First-principles data

* rhombohedral Ni<sub>3</sub>Se<sub>2</sub> [R32], (10-10) face, 8.6 Å film: HSE06 computed energy gap 0.00 eV
* MgZnSe<sub>2</sub> [Cm], Mg<sub>Zn</sub><sup>0</sup> center (site 2 of 3), 24-atom cell: GW (G0W0 from PBE) computed maximum gap around the Fermi energy 3.205 eV, computed energy separation between the highest filled and lowest empty states 3.205 eV
* MnPSe<sub>4</sub> [C2/m], sheet, 2 layers: rVV10 N(E) within ~0.2 eV of E<sub>F</sub> 0.244 states/eV per atom, spin polarization near E<sub>F</sub> -5.86 %, maximum atom-resolved spin moment 2.583 μ_B
* La<sub>4</sub>Ti<sub>3</sub>O<sub>12</sub> [R-3], Mn<sub>Ti</sub> center (site 2 of 2), 1 in 6: r²SCAN total magnetic moment per cell 3 μ_B
* half-Heusler YbPtSb: SG4 N(E) within ~0.4 eV of E<sub>F</sub> 0.657 states/eV per atom
* YAlSi2 [P-3m1], (10-11) surface, 13.5 Å film: PBEsol workfunction 4.25 eV
* PbSn<sub>3</sub>Te<sub>4</sub> [Cmmm], Sb<sub>Te</sub> center (next to 2 Pb and 4 Sn), 1 in 16: HSE06 energy of substitution 1.02 eV
* Rb<sub>2</sub>MgHF<sub>3</sub> [Immm], (100) face, 10.1 Å film: HISS+SOC (remark: doubtful: it includes the strain energy of another functional's geometry) surface energy γ 0.36 J m-2